tetragonal CuAl2 in I4/mcm, tetragonal, substrate-free layer, 0.75 nm thick, parallel to the (101) plane, 12-atomic-layer slab, both surfaces Al-terminated, unrelaxed spacing of 0.34 Å to the subsurface Cu layer, T = 300 K, transport along [010]; PBEsol on rescaled r2SCAN geometries (remark: not checked against measurements); G_ball/W (ΔEF = -0.2 eV) 6.78 G₀/nm; G_ball/W (ΔEF = -0.1 eV) 6.49 G₀/nm; G_ball/W (ΔEF = +0.1 eV) 7.04 G₀/nm; G_ball/W (ΔEF = +0.2 eV) 7.35 G₀/nm
Ge dangling bond bonded to two O atoms and one Ge atom near the interface between GeO2 and Ge(001) in model 2, 1.1 Å into the amorphous GeO2 from interface 1, total charge 0, reaction: Ge• + HF → Ge-F + H; HISS (remark: one path at one site in one model; an end point may not be fully relaxed; not checked against measurements); energy change from the isolated neutral dangling bond and gaseous HF to the final state 0.90 eV; reaction energy ΔEr with non-interacting reactants and non-interacting products 0.84 eV
4H-SiC:As (P63mc, 1.56% of C sites, [As] = 7.6×10²⁰ cm⁻³), dopants: neutral and periodic, site: hexagonal, neighbors: 4 Si, lattice: undoped r2SCAN, site symmetry: 3m, SOC: off; r²SCAN (remark: not checked against measurements; another form is close in energy, and other methods may prefer it); electron–dopant scattering potential (rms matrix element × cell volume) for states 1.18 Å⁻¹ apart and 0.00 eV from the band edge 110 eV Å³
zircon-type ZrSiO4, La at the Si position; HSE; shortest La–O bond length, q = +3 2.05 angstrom; off-center displacement of La (charge state +3) 1.22 angstrom; shortest La–O bond length, q = +2 2.15 angstrom; off-center displacement of La (charge state +2) 0.72 angstrom; shortest La–O bond length, q = +1 2.12 angstrom; off-center displacement of La (charge state +1) 0.73 angstrom
gaseous SO(OH), name: hydroxooxosulfur; ωB97X-D3(BJ); Hirshfeld atomic charge of S 0.32 e; Hirshfeld charge q of the O atom bonded only to the central S -0.29 e; Hirshfeld charge on the hydroxyl group -0.03 e; Hirshfeld spin on S 0.58; Hirshfeld Nα − Nβ for the terminal O on the central S 0.32; Hirshfeld Nα − Nβ for the hydroxo ligand 0.10
cubic SrTiO3 in Pm-3m, interstitial Mg; r²SCAN; magnesium Bader net charge at a total defect charge of +2 1.71 e
monoclinic (P21/c) Hf0.5Zr0.5O2 with Si on 18.8% of the cation sites, stress-free, one quasi-random Hf13Zr13Si6O64 cell; HSE06 on r2SCAN+rVV10 geometries (remark: not checked against measurements; the monoclinic phase is strongly distorted); theoretical electronic band gap (counting any defect levels) 5.44 eV
Mo on Se's site in free-standing monolayer 2H-WSe2; HSE (remark: such values missed their lab check); ε(+/0) − Ev 0.29 eV; Ec − ε(+/0) 1.79 eV; (+1/0) transition level referenced to vacuum -5.18 eV; ε(0/-) − Ev 1.47 eV; Ec − ε(0/-) 0.61 eV; (0/-1) transition level referenced to vacuum -4.01 eV
amorphous oxide with a metal composition of In:Ga:Zn = 2:1:1, O atom (bonded to 1 In and 2 Ga; 2.85 Å from the defect) at an O vacancy (charge 0; the missing O was bonded to 1 In, 1 Ga and 1 Zn; nearest metals Ga at 1.4 Å, In at 1.8 Å, Zn at 2.0 Å, In at 3.6 Å and In at 3.8 Å); HSE06 on r2SCAN geometries (remark: such values missed their lab check; a learned potential made the glass); ¹⁷O quadrupolar coupling constant C_Q 5.25 MHz
C2H4/W(110); rev-vdW-DF2; d_min(C–W), adsorbate C to surface W 2.18 angstrom; d_min(H–W), adsorbate H to surface W 2.02 angstrom; length of the longest C-H bond within the adsorbed species 1.17 angstrom; C–C bond length in the adsorbate 1.52 angstrom
SiN/Ru(10-15); optB88-vdW//rev-vdW-DF2 (remark: the same calculation in rev-vdW-DF2 missed its lab check); E_f [NH3(g)/SiH4(g)/H2(g) reference] -1.80 eV
cubic SiC in F-43m, cubic, 1/2[1-10](111) slip, glide set; r²SCAN; slip vector magnitude 3.080 angstrom
isolated Ru adatom on Cu(100) with 25% Mo in the top layer; GGA-PBEsol (remark: the added element's arrangement is assumed); adatom–Mo bond length (shortest) at the most stable site 2.13 angstrom; height h at the preferred adsorption site, above the top atom of the clean surface 1.44 angstrom; q_Bader at the most stable adsorption site -0.20 e; unsigned Hirshfeld spin moment of the adatom in its ground-state adsorption site 0.19 μB
loss of one H atom from adsorbed CH3NHCHC to the Ni(111) surface, leaving CH2NHCHC* and H*; harmonic transition-state theory on rev-vdW-DF2 (remark: this method missed its lab check on barriers); log10(k1/s⁻¹), forward step, T = 200 °C 6.9; log10(k1/s⁻¹), forward step, T = 300 °C 8.0; log10(k1/s⁻¹), forward step, T = 400 °C 8.9; log10 of the reverse rate coefficient in s⁻¹ per surface site at 300 °C, for unit coverages of the reacting species 8.0
CH2C(C)CH adsorbed on Al-terminated RuAl(100) precovered with 1.9 tmm per nm², 1.07 nm² cell, tmm: trimethylenemethane; rev-vdW-DF2 (remark: this method missed its lab check on clean surfaces); formation energy relative to CH4(g) and H2(g) 5.80 eV; adsorption energy penalty vs. the clean surface (positive = weaker binding) -0.03 eV
diamond cubic Si in Fd-3m, vacancy of Si, charge -1, spin 1/2, about C2v symmetry, nucleus: Si with 4 Si at 2.36 to 2.37 Å, 6.12 Å from the atom with the most spin, mean of 2 alike; r2SCAN on HSE06 geometries (remark: not the lowest state that a search found; the ground state is unsure); integrated spin magnetization in the atom's Voronoi volume 0.014 electrons
beta-Si3N4 in P63/m, interstitial C, charge 0, Cs symmetry, atom: the defect's C, with 1 N and 3 Si as neighbours; PBEsol at r2SCAN's lattice; largest wavenumber from the one-atom partial Hessian (rest of the lattice frozen) 837 cm⁻¹
an O vacancy in amorphous Ga-Zn oxide (Ga:Zn = 1:1), mean over samples; HSE06 (relaxed in HSE06) + transition-state theory with r2SCAN prefactors (remark: a learned potential made the glass; not checked against measurements); log10 of the defect diffusion coefficient in cm²/s at 100 °C, with the Fermi level at the CBM and trapping at charge 0 -28.4; log10 of the defect diffusion coefficient in cm²/s at 200 °C, with the Fermi level at the CBM and trapping at charge 0 -22.5; log10 of the defect diffusion coefficient in cm²/s at 300 °C, with the Fermi level at the CBM and trapping at charge 0 -18.7; log10 of the defect diffusion coefficient in cm²/s at 400 °C, with the Fermi level at the CBM and trapping at charge 0 -16.0
the gas-phase dissociative electron attachment e⁻ + hfac → CF3C(O)CHCO⁻ + CF3, parent molecule: the neutral radical of the hexafluoroacetylacetonato ligand; PBE0-D3(BJ)//ωB97X-D3(BJ) (remark: not checked against measurements); reaction threshold energy from thermochemistry at 0 K -0.38 eV
the gas-phase dissociative ionization e⁻ + SiMe2(NHMe) → SiMe2 + NHMe⁺ (rearranged) + 2 e⁻; B2GP-PLYP-D3(BJ)//ωB97X-D3(BJ) (remark: not checked against measurements); reaction threshold energy from thermochemistry at 0 K 9.16 eV
SiO2 layer on Si(110), Si dangling bond (backed by three Si, a centre of the Pb family) near the interface, 0.9 Å into the Si from interface 1, total charge 0, reaction: Si• + H2 → Si-H + H; r²SCAN (remark: one path at one site in one model; the released atom ends up bonded, not free; only H's modes are counted; the same calculation in HSE06 missed its lab check); ZPE correction to Ea,fwd with ordinary hydrogen (protium) -0.120 eV; forward-barrier shift from zero-point motion with deuterium -0.085 eV; change in reverse barrier height due to zero-point energy, H case -0.162 eV; zero-point shift of the backward barrier, ²H -0.114 eV; reaction ZPE change, products minus reactants, with ¹H 0.042 eV; difference in zero-point energy between products and reactants, with deuterium 0.030 eV
the aqueous cleavage of the Si-O bond of Si(OH)3-OHf(OH)3 (a cluster model of a silicate of Hf) by water (helped by H3PO4), 3 further explicit waters, etchant at 1 mol/L, associative path; PBE0-D3(BJ)/SMD//B3LYP-D4 (remark: this method missed its lab check; the change with temperature is unreliable; the metal has fewer neighbors than in many solids, so may react far more easily than its film; the metal may hold too few waters; forms with a further bridge, which can be much lower, were left out); log10 of the pseudo-first-order Eyring rate constant per bond in s⁻¹ at 80 °C and 1 mol/L etchant -0.2; log10 of the pseudo-first-order Eyring rate constant per bond in s⁻¹ at 160 °C and 1 mol/L etchant 1.9
gaseous InMe(OH), name: hydroxo(methyl)indium; ωB97M-V//ωB97X-D3(BJ); energy change on structural relaxation of the cation after vertical ionization -1.02 eV; energy change of the anion on relaxation from the neutral geometry -0.31 eV
freestanding HfO2 membrane with (-111) faces and 5 cation layers, derived from the monoclinic P21/c polymorph, each surface carrying 2 added H2O per 44 Å²; PBEsol on r2SCAN+rVV10 geometries (remark: not checked against measurements; sensitive to the arrangement of H); magnitude of the vacuum-level step across the film 0.00 eV
octafluorocyclobutane adsorbed on α-quartz SiO2(0001) with 9.7 geminal silanols per nm², adsorbed without dissociation, 0.70/nm²; ωB97M-V//r2SCAN+rVV10 (remark: the same calculation in r2SCAN+rVV10 missed its lab check); energy of adsorption, negative when adsorption is favorable -0.35 eV
pristine TiN(100), reaction Mo(MeCp)(CO)2(NO) → O* + C8H7MoNO2* (Mo(MeCp)(CO)2(NO) = dicarbonyl(methylcyclopentadienyl)(nitrosyl)molybdenum) at a full inhibitor layer of bis(dimethylamino)dimethylsilane (bound by SiMe2(NMe2)2 → SiC4H12N* + C2H6N*; 1.1 per nm²), less one molecule per cell,, 1.78 nm² supercell; rev-vdW-DF2//r2SCAN+rVV10 (remark: not checked against measurements; its electronic state is in doubt); energy of the adsorbed products relative to the separated reactants -2.78 eV
dissociative (e,2e) reaction of gas-phase FeI(CO) leading to neutral Fe(CO) and the I⁺ ion; CCSD(T)//ωB97X-D3(BJ) (remark: not checked against measurements; includes a large, rough spin-orbit shift; a ground state's spin is unsure); reaction threshold energy from thermochemistry at 0 K 13.97 eV
non-crystalline Ga-Zn oxide of metal composition Ga:Zn = 5:1, O atom (bonded to 2 Ga and 1 Zn; 2.06 Å from the defect) at an O vacancy holding two H (charge +2; as one H on metal and a hydroxyl; the missing O was bonded to 3 Ga; nearest metals Ga at 1.8 Å, Ga at 1.9 Å, Ga at 2.2 Å, Ga at 3.4 Å and Ga at 3.7 Å); HSE06 on r2SCAN geometries (remark: such values missed their lab check; a learned potential made the glass); ¹⁷O quadrupolar coupling constant C_Q -3.90 MHz
cubic IrAl in Pm-3m, cubic, missing Ir atom; RPBE + defect scattering theory (remark: not checked against measurements; may not be converged with the cell's size; spin-orbit coupling would change it); specific residual resistivity (dilute limit) 5.68 μΩ cm per at.%
Si substituting for Mo at the coincidence interface of tetragonal MoSi2(110) with N-terminated TiN(111), one antisite atom per 0.71 nm², 4:9 coincidence of surface cells, 0.1° rotation, TiN strained by 0.9% and 0.6%; r²SCAN (remark: not checked against measurements; an idealized interface, with no sites tried inside the TiN; the fracture surfaces are metastable); free-surface segregation energy from a substitutional site in bulk MoSi2 (negative if bound) (antisite atom on the TiN fracture surface) -7.80 eV
HgBr2 in the solid state, molecular crystal, space group Cmc21, 2 formula units per primitive cell; rev-vdW-DF2; mean r(Hg–Br) 2.539 angstrom; smallest intermolecular Br–Br separation 3.66 angstrom; nearest Hg–Br distance between neighboring molecules 3.16 angstrom
interstitial Tl in organosilicate glass (SiCOH) with a CH3/Si ratio of 2/3, charge state +1, averaged over the lowest-energy site in each cell; r²SCAN (remark: this method missed its lab check; the glass is a bond-switching model); first-neighbour distance of the Tl atom 2.76 angstrom